Calculated properties

With DFT-PBEsol, we obtain for AlBN$_{2}$ (#156) a density of 3.315 g/cm³, an average nearest-neighbour interatomic distance of 1.641 Å, a unit cell dimension a of 2.853 Å, a c of 4.675 Å and an average Al-site bond length (4 nearest neighbors) of 1.827 Å.

Calculations on TaScSr$_{2}$O$_{6}$ (#25) with DFT-PBE yield a density of 6.035 g/cm³, an average nearest-neighbour interatomic distance of 2.134 Å, a unit cell dimension a of 4.069 Å, a length of lattice vector b of 8.229 Å, a c of 4.085 Å and an average Sr-site bond length (12 nearest neighbors) of 2.903 Å.

Calculations on Pt$_{5}$Ca (#191) with DFT-PBEsol yield a density of 15.77 g/cm³, an average nearest-neighbour interatomic distance of 2.731 Å, a unit cell dimension a of 5.320 Å, a c of 4.361 Å and a mean first-shell distance at the Pt site of 2.665 Å. In experiments on it, a = 5.322, c = 4.368 Å (Cu5Ca type).

With DFT-PBEsol, we obtain for Zn$_{4}$PtMn$_{3}$ (#65) a density of 9.767 g/cm³, an average nearest-neighbour interatomic distance of 2.607 Å, a unit cell dimension a of 7.222 Å, a length of lattice vector b of 7.740 Å, a c of 3.780 Å and an average Pt-site bond length (12 nearest neighbors) of 2.668 Å.

With DFT-PBEsol, we obtain for GeZr$_{3}$C$_{3}$Sn (#156) (under an applied pressure of 6 GPa) a density of 6.098 g/cm³, an average nearest-neighbour interatomic distance of 2.235 Å and a mean first-shell distance at the Zr site of 2.208 Å.

Calculations on tantalum carbide (#194) (under an applied pressure of 3 GPa) with DFT-PBEsol yield a density of 12.55 g/cm³, an average nearest-neighbour interatomic distance of 2.123 Å and a smallest separation between any tantalum atom and another atom of 2.123 Å. In the lab, TaC (rock-salt (B1), Fm-3m) at ambient pressure shows a density of 14.53 g/cm³ (X-ray diffraction).

With DFT-PBE, we obtain for B2 RuTi a density of 8.468 g/cm³, an average nearest-neighbour interatomic distance of 2.667 Å, a unit cell dimension a of 3.080 Å and an average Ti-site bond length (8 nearest neighbors) of 2.667 Å. In the lab, it shows a = 3.067 Å (B2).

With DFT-PBEsol, we obtain for CuSe (P42/mmc) a density of 5.790 g/cm³, an average nearest-neighbour interatomic distance of 2.389 Å, a unit cell dimension a of 3.622 Å, a c of 6.229 Å and an average Se-site bond length (4 nearest neighbors) of 2.389 Å. When CuSe (P63/mmc) is measured, the density is 5.99 g/cm³ (298 K).

Calculations on beta′-ZnAg (#221) ((001)-plane biaxial strain: +1%) with DFT-r2SCAN yield a density of 9.235 g/cm³, an average nearest-neighbour interatomic distance of 2.725 Å, a d$_{min}$(Zn–first shell) of 2.725 Å, a longest center-to-vertex distance in the Zn coordination polyhedron of 2.725 Å and a (001) out-of-plane strain of -1.576 %.

Calculations on TiZr3O8 (I4/mmm) with DFT-r2SCAN yield a density of 5.894 g/cm³, an average nearest-neighbour interatomic distance of 2.145 Å, a unit cell dimension a of 5.023 Å, a c of 10.04 Å and an average Ti-site bond length (8 nearest neighbors) of 2.130 Å.

Calculations on BVO (#115) with DFT-PBE yield a density of 7.249 g/cm³, an average nearest-neighbour interatomic distance of 2.043 Å, a unit cell dimension a of 3.468 Å, a c of 6.168 Å and an average V-site bond length (4 nearest neighbors) of 1.878 Å. As measured, BiVO4 (pucherite, Pbcn) has a density of 6.63 g/cm³ (calculated from unit cell, X-ray).

With DFT-PBEsol, we obtain for Zn$_{2}$SSe (#156) a density of 4.824 g/cm³, an average nearest-neighbour interatomic distance of 2.361 Å, a unit cell dimension a of 3.882 Å, a c of 12.76 Å and an average Zn-site bond length (4 nearest neighbors) of 2.383 Å.

Calculations on sodium disilicate (#37) with DFT-PBE yield a density of 2.361 g/cm³, an average nearest-neighbour interatomic distance of 1.780 Å, a unit cell dimension a of 6.479 Å, a length of lattice vector b of 15.73 Å, a c of 5.027 Å and an average Na-site bond length (4 nearest neighbors) of 2.351 Å. In the lab, Na2Si2O5 (phase not stated) shows a density of 2.496 g/cm³.

Calculations on ZnCdTe$_{2}$ (#156) with DFT-r2SCAN yield a density of 5.634 g/cm³, an average nearest-neighbour interatomic distance of 2.703 Å, a unit cell dimension a of 4.463 Å, a c of 7.398 Å and an average Te-site bond length (4 nearest neighbors) of 2.749 Å.

With DFT-PBE, we obtain for Pt$_{3}$Ir$_{3}$Ti$_{2}$B$_{2}$ (#99) a density of 14.47 g/cm³, an average nearest-neighbour interatomic distance of 2.196 Å, a unit cell dimension a of 3.912 Å, a c of 9.597 Å and a mean first-shell distance at the Ti site of 2.949 Å.

With DFT-PBEsol, we obtain for MnLiS$_{2}$ (#12) (remark: not the ground state) a density of 3.584 g/cm³, an average nearest-neighbour interatomic distance of 2.366 Å, a unit cell dimension a of 5.899 Å, a length of lattice vector b of 3.396 Å, a c of 5.828 Å and an angle β between the conventional lattice vectors a and c of 91.20 degrees.